{"formula": "Ti2In", "sg": "No. 63", "case": "-0.75% biaxial strain in the (001) plane", "xc": "HSEsol", "calculated band gap [eV]": 0.00}